DFT results

## Ta2NbN3 (P-62m, #189), uniaxial [0001] strain of +1%
SevenNet-l3i5 (machine-learned potential) results
E_strained − E_unstrained: 1.726 meV per atom
uniaxial normal stress (compression negative): 4.755 GPa

## pyrochlore cadmium pyroantimonate, uniaxial [001] strain of +1%
DFT (PBEsol) results
E_strained − E_unstrained: 0.753 meV per atom
uniaxial normal stress (compression negative): 2.091 GPa

## PtSe2, sheet, +3% biaxial strain in its plane
r2SCAN meta-GGA results
E_strained − E_unstrained: 22.19 meV per atom
average in-plane stress σ2D (+ tensile, − compressive): 2.867 N/m

## ZrTi3O8 (C222), +2.4% biaxial strain in the (100) plane, other dimensions held
GFN1-xTB (tight binding) results
E_strained − E_unstrained: 10.37 meV per atom
average in-plane normal stress (+ tensile, − compressive): 6.052 GPa